Calculated properties

| crystal | system | theory | remark | ω_harm of the guest (highest mode, fixed host) [cm^-1] | 2nd largest harmonic wavenumber of the guest species with the host immobilized [cm^-1] |
|---|---|---|---|---|---|
| amorphous phase of GeSe₂ | one Ne atom, lowest-energy interstitial site of one cell, centre 3.64 Å from the nearest pristine host atom, shortest contact with the host Ne···Se 3.65 Å, static configuration | r2SCAN+rVV10 | a learned potential made the glass | 50 | 40 |